Calculated properties

Formula & System & Theory & Remark & ⁶⁷Zn NQCC (C_Q) [MHz] \\
\hline
amorphous InGaZnO4 (cooled at 3 K/ps) & Zn atom (bonded to 4 O; 3.64 Å from the defect) at an O vacancy (charge 0; the missing O was bonded to 1 In, 1 Ga and 1 Zn; nearest metals In at 1.7 Å, Zn at 2.0 Å, Ga at 2.1 Å, Zn at 2.8 Å and Ga at 3.1 Å) & HSE06 on r2SCAN geometries & such values missed their lab check; a learned potential made the glass; it may ionize in a larger cell; the sign means little, as η is near 1 & -24.1 \\